Calculated properties

Formula & Space group & Case & Functional & Result & measured \\
\hline
lithium aluminum oxide LiAlO2 & I41/amd, tetragonal & - & DFT-PBEsol & min. optical phonon freq. at Γ (imag. as negative) 187.4 cm^-1; ε∞ (isotropic average) 3.213; directionally averaged long-wavelength refractive index 1.793; signed birefringence (nε − nω) 0.011 & LiAlO2 (phase not stated): refractive index 1.606 (at 589 nm, along c) \\
In2AlGaP3As & Pmm2 & at 3 GPa & DFT-r2SCAN & min. optical phonon freq. at Γ (imag. as negative) 66.38 cm^-1; ε∞ (isotropic average) 9.139; directionally averaged long-wavelength refractive index 3.023 & - \\
tantalum tungsten molybdenum nitride TaWMoN3 & Amm2, orthorhombic & - & PET-MAD-S 1.6 (machine-learned potential) & min. optical phonon freq. at Γ (imag. as negative) 93.85 cm^-1 & - \\
AuAl5S8 & F-43m & - & AM05 & min. optical phonon freq. at Γ (imag. as negative) 68.86 cm^-1 & - \\
SnSiO4 & Cmmm & - & PET-OMat-S+D3(BJ) (machine-learned potential) & min. optical phonon freq. at Γ (imag. as negative) 114.2 cm^-1 & - \\
SbAsSe2Te & - & 2D sheet & DFT-PBEsol & min. optical phonon freq. at Γ (imag. as negative) 53.28 cm^-1 & - \\
hafnium tantalum molybdenum carbide HfTa2Mo3C6 & Pm, monoclinic & - & PET-OMat-S (machine-learned potential) & min. optical phonon freq. at Γ (imag. as negative) 33.12 cm^-1 & - \\
Ge5Sn & P-62m & - & DFT-PBE & min. optical phonon freq. at Γ (imag. as negative) 46.11 cm^-1 & - \\
Ti2GeO6 & C2 & - & MACE-MPA-0 (machine-learned potential) & min. optical phonon freq. at Γ (imag. as negative) 74.48 cm^-1 & - \\
Al4Sb3As & P-43m & - & DFT-PBEsol & min. optical phonon freq. at Γ (imag. as negative) 64.92 cm^-1; signed birefringence (nε − nω) 0.000 & - \\
SiGe & Pmna & +3% shear strain between [100] and [010] & GFN1-xTB (tight binding) & min. optical phonon freq. at Γ (imag. as negative) 64.29 cm^-1 & - \\
vanadium nitride V2N & P-3m1, trigonal & in the Ta2N lattice & DFT-PBE & min. optical phonon freq. at Γ (imag. as negative) 182.0 cm^-1 & - \\
TaNbC2 & R-3m & +1.5% uniaxial strain along [0001] & MACE-MPA-0 (machine-learned potential) & min. optical phonon freq. at Γ (imag. as negative) 93.39 cm^-1 & - \\
ordered In0.25Al0.75P0.25As0.75 & Cm, monoclinic & - & DFT-PBEsol & min. optical phonon freq. at Γ (imag. as negative) 77.45 cm^-1 & - \\
CaHgOS & P63mc & +1.6% biaxial strain in the (0001) plane, other dimensions held & DFT-PBEsol & min. optical phonon freq. at Γ (imag. as negative) 23.85 cm^-1 & - \\
CaBe3O8 & R-3 & - & SevenNet-l3i5 (machine-learned potential) & min. optical phonon freq. at Γ (imag. as negative) -200.3 cm^-1 & - \\
hexagonal GaN & - & biaxial ε∥ = +4.5%, (0001) plane & DFT-PBE & min. optical phonon freq. at Γ (imag. as negative) 137.5 cm^-1 & - \\
TiSiC2 & P3m1, trigonal & -0.5% [0001] uniaxial strain & PET-MAD-S 1.6 (machine-learned potential) & min. optical phonon freq. at Γ (imag. as negative) 238.5 cm^-1 & - \\
GeSi3 & C2 & -4.5% biaxial strain in the (001) plane & GFN1-xTB (tight binding) & min. optical phonon freq. at Γ (imag. as negative) 61.48 cm^-1 & - \\
niobium phosphide NbP & P-6m2, hexagonal & biaxial ε∥ = +1%, (0001) plane & DFT-PBEsol & min. optical phonon freq. at Γ (imag. as negative) 340.7 cm^-1 & - \\
ordered Cd0.375Hg0.375Zn0.25Se & Cmm2, orthorhombic & - & Stillinger-Weber (force field) & min. optical phonon freq. at Γ (imag. as negative) 52.48 cm^-1 & - \\
TiSnSSe3 & P3m1 & - & SevenNet-l3i5+D3(BJ) (machine-learned potential) & min. optical phonon freq. at Γ (imag. as negative) 26.77 cm^-1 & - \\
4H-SiC & P63mc, hexagonal & biaxial ε∥ = +1.5%, (0001) plane & MEAM (force field) & min. optical phonon freq. at Γ (imag. as negative) 124.3 cm^-1 & - \\
MgCdNF & P3m1, trigonal & - & PET-OMat-S (machine-learned potential) & min. optical phonon freq. at Γ (imag. as negative) 70.40 cm^-1 & - \\
TaNbV2O10 & Pm & +2.4% biaxial strain in the (100) plane, other dimensions held & DFT-PBEsol & min. optical phonon freq. at Γ (imag. as negative) -54.15 cm^-1; ε∞ (isotropic average) 5.611; directionally averaged long-wavelength refractive index 2.369 & - \\
AuBr & P42/ncm & -4.5% uniaxial strain along [100] & MACE-MPA-0+D3(BJ) (machine-learned potential) & min. optical phonon freq. at Γ (imag. as negative) 20.36 cm^-1 & - \\
PtAgCu3 & Cm & - & PET-OMat-S (machine-learned potential) & min. optical phonon freq. at Γ (imag. as negative) 101.9 cm^-1 & - \\
ordered PdGe0.5Si0.5 & Pmc21, orthorhombic & - & MACE-MPA-0 (machine-learned potential) & min. optical phonon freq. at Γ (imag. as negative) 78.53 cm^-1 & - \\
zirconium tantalum nitride ZrTaN2 & P-6m2, hexagonal & - & DFT (LDA) & min. optical phonon freq. at Γ (imag. as negative) 149.3 cm^-1 & - \\
ruthenium silicide RuSi & P213, cubic & in the CoSi lattice & PET-OMAD-S (machine-learned potential) & min. optical phonon freq. at Γ (imag. as negative) 204.2 cm^-1 & - \\
TaP & I41md & -4.5% uniaxial strain along [100] & DFT-PBE & min. optical phonon freq. at Γ (imag. as negative) 138.8 cm^-1 & - \\
GaTe & - & sheet & SevenNet-l3i5+D3(BJ) (machine-learned potential) & min. optical phonon freq. at Γ (imag. as negative) 29.50 cm^-1 & - \\